Computed values

LDA gives Li3TlI4 (Cmmm) a formation energy of -1.29 eV/atom.
GGA-PBEsol predicts that LiCa3Ru2Ga6 (R3m) has a density of states within about 0.4 eV of the Fermi level of 0.571 states/eV per atom, a shear modulus (Hill average) of 48.31 GPa, a Young's modulus (Hill average) of 121.7 GPa, a highest zone-centre vibration of the computed cell of 331.8 cm⁻¹, an energy of mixing from Ca2RuGa3 and Li2RuGa3 in the R-3m structure of 7.099 meV/atom and a Poisson's ratio (Hill average) of 0.259.